formula, symmetry, case, functional, solution enthalpy ΔH_sol of lead [eV], enthalpy of dissolution per Pb atom at saturation [eV], ΔV_rel(Pb) [Å3]
SnGe3, P-4m2, dilute Pb solute, DFT (r2SCAN), 0.43, 0.43, 16.3
Hf2Zr2N3, "C2/m, No. 12", Pb as a dilute alloying solute, DFT (r2SCAN), 4.63, 5.35, 8.3
MgZr6Sn, P-6m2, dilute Pb solute, DFT (r2SCAN), -0.97, 0.04, 2.6
Fe3Ir4, "I4/mmm, No. 139", Pb as a dilute alloying solute, DFT (r2SCAN), 1.25, 1.25, 8.8
CoGe2, "Cmce, No. 64", Pb as a dilute alloying solute, DFT (r2SCAN), 1.46, 1.46, 11.5
Zr3N, "R-3c, No. 167", Pb as a dilute alloying solute, DFT (r2SCAN), 1.60, 2.60, 2.3